| Formula | Case | Theory | Remark | Binding energy (positive if bound) relative to 2 separate atoms of interstitial F 4.7 Å into the amorphous HfO$_2$, Fermi level at the CBM of amorphous HfO$_2$ [eV] |
|---|---|---|---|---|
| V_O with 2 added F near the a-HfO$_2$/a-SiO$_2$ interface | 2.0 Å deep in a-HfO$_2$, measured from interface 1 | DFT-HSE06 | one site in one model; not checked against measurements | -2.54 |